HISS predicts that MgBe$_2$N$_2$ (space group P-3m1) has a calculated band gap of 6.22 eV.
HSE06 predicts that the (010) surface of ZnGaNO (space group Pmc21) (16.7 Å film) has a calculated band gap of 2.35 eV.
HSE06 gives Zr$_2$NiGe$_2$ (space group C2/m) a calculated band gap of 0.00 eV.
LDA gives CoPdNi3 (space group R3m) a calculated band gap of 0.00 eV.
r²SCAN predicts that the (010) facet of Si$_5$CGe$_4$ (space group Cm) (3.7 Å film) has a calculated band gap of 0.93 eV.
HSE06 gives the (001) surface of PuB12 (space group Fm-3m) (11.1 Å film) a calculated band gap of 0.00 eV.
HSE06 predicts that SnSeTe (space group C2) has a calculated band gap of 0.91 eV.
HSE06+D3 gives a nanosheet of Y$_2$GeCl$_2$ (space group R-3m) (3 layers) a calculated band gap of 0.57 eV.
HSEsol predicts that Co$_3$Zn (space group R-3m) has a calculated band gap of 0.00 eV.
PBEsol predicts that the (100) surface of ZrTiPd (space group I4mm) (7.9 Å film) has a calculated band gap of 0.00 eV.
optB88-vdW gives the (11-20) surface of BaPdP (space group P-6m2) (8.3 Å film) a calculated band gap of 0.00 eV.
HSE06 gives the (100) surface of Pd5Ag4 (space group I4/mmm) (8.4 Å film) a calculated band gap of 0.00 eV.
BEEF-vdW predicts that Ti$_2$V$_3$Ir (space group R-3m) has a calculated band gap of 0.00 eV.
PBEsol gives the (010) facet of Na$_2$UO$_3$ (space group C2/m) (5.1 Å film) (remark: doubtful) a calculated band gap of 0.00 eV.
HSE06 predicts that Ca$_3$NbVO$_8$ (space group Cm) has a calculated band gap of 5.13 eV.
LDA predicts that the (110) surface of AgBO2 (space group I-42d) (4.9 Å film) has a calculated band gap of 1.36 eV.
HSE06 predicts that a slab model of the (110) surface of CaSc$_4$Pd$_5$ (about 9 Å thick (on the ordered crystal's own axes)) has a calculated band gap of 0.00 eV.
HSE06+D3(BJ) gives a sheet of TaPtSe3Te (space group Cm) (4 layers) a calculated band gap of 0.00 eV.
HSE06+D3 gives BiSbS4 (space group Cm) a calculated band gap of 1.72 eV.
HSE06 gives the (10-11) facet of Ba$_3$Sr$_2$In$_4$ (space group P-3m1) (18.4 Å film) a calculated band gap of 0.00 eV.
LDA gives NaGeP (space group P63mc) a calculated band gap of 0.47 eV.
HSE06 predicts that americium(III) chloride (space group P6$_3$/m) (remark: doubtful) has a calculated band gap of 2.29 eV.
rev-vdW-DF2 gives the (11-20) surface of BaPdAs (space group P-6m2) (6.5 Å film) a calculated band gap of 0.00 eV.
HSE03 predicts that the (100) facet of LaAuGaAl$_2$ (space group Imm2) (8.6 Å film) has a calculated band gap of 0.00 eV.